{"compound": "the gas-phase reaction WCl5 + H2 → WHCl4 + HCl", "method": "transition-state theory on ωB97M(2)//PBE0-D3(BJ)", "remark": "not checked against measurements; spin-orbit coupling is treated only roughly", "log10 of the effective first-order rate constant in s⁻¹ for 100 Pa of coreactant at 200 °C": -8.1, "log10 of the effective first-order rate constant in s⁻¹ for 100 Pa of coreactant at 300 °C": -5.9, "log10 of the effective first-order rate constant in s⁻¹ for 100 Pa of coreactant at 400 °C": -4.5}
{"compound": "the gas-phase reaction OsCp2 + HF → OsCpF + CpH", "method": "transition-state theory on CCSD(T)//PBE0-D3(BJ)", "remark": "not checked against measurements; the saddle lies below the separated products; the barrier from the reactants' complex may be much higher", "log10 of the effective first-order rate constant in s⁻¹ for 100 Pa of coreactant at 200 °C": -19.0, "log10 of the effective first-order rate constant in s⁻¹ for 100 Pa of coreactant at 300 °C": -15.0, "log10 of the effective first-order rate constant in s⁻¹ for 100 Pa of coreactant at 400 °C": -12.1}
{"compound": "gas-phase reaction W(NEtMe)6 + H2O → W(NEtMe)5(OH) + HNEtMe", "method": "transition-state theory on ωB97M(2)//PBE0-D3(BJ)", "remark": "not checked against measurements; the barrier from the reactants' complex may be much higher", "log10 of the effective first-order rate constant in s⁻¹ for 100 Pa of coreactant at 200 °C": -20.1, "log10 of the effective first-order rate constant in s⁻¹ for 100 Pa of coreactant at 300 °C": -16.4, "log10 of the effective first-order rate constant in s⁻¹ for 100 Pa of coreactant at 400 °C": -13.7}
{"compound": "the gas-phase reaction Sn(OEt)4 + NH3 → Sn(NH2)(OEt)3 + EtOH", "method": "transition-state theory on r²SCAN-D4//PBE0-D3(BJ)", "remark": "not checked against measurements; the saddle lies below the separated products; the barrier from the reactants' complex may be much higher", "log10 of the effective first-order rate constant in s⁻¹ for 100 Pa of coreactant at 200 °C": 2.1, "log10 of the effective first-order rate constant in s⁻¹ for 100 Pa of coreactant at 300 °C": 2.1, "log10 of the effective first-order rate constant in s⁻¹ for 100 Pa of coreactant at 400 °C": 2.2}